| compound | space group | case | method | remark | result |
|---|---|---|---|---|---|
| PdAg4Cd2Au | No. 166 | - | DFT (PBE) | - | density of states N(E) averaged over approximately EF ± 0.2 eV 0.325 states/eV per atom |
| SnSe2 | - | sheet | HSE06 hybrid DFT | - | computed Eg 1.41 eV |
| Pt2ZnCoO4 | No. 10 | - | DFT (PBE) | - | density of states N(E) averaged over approximately EF ± 0.2 eV 0.603 states/eV per atom |
| NbTaN2 | P-3m1 | on the lattice of HfTaN2 | PET-OMat-S (machine-learned potential) | without LO-TO splitting | highest-frequency Γ mode without LO–TO splitting 464 1/cm |
| Li2GeMoO6 | R-3 | at 4 GPa | r2SCAN meta-GGA | - | unit-cell parameter a 4.968 angstrom; c-axis lattice parameter 13.00 angstrom; density 4.991 g/cc; average nearest-neighbor distance ⟨dNN⟩ 1.891 angstrom; shortest bond length from Mo to its first coordination sphere 1.904 angstrom; longest Mo–neighbour distance in the first coordination sphere 1.904 angstrom |
| Li4CoAuIn2 | No. 160 | - | MACE-MPA-0 (machine-learned potential) | - | elastic constant C44 22.72 GPa |
| CoZnTe2 | P-4m2 | - | MACE-MPA-0 (machine-learned potential) | - | formation energy per atom -0.12 eV atom⁻¹ |
| Sr2VPtO6 | No. 123 | - | PET-OMat-S (machine-learned potential) | - | V/N 12.6 Å^3/atom |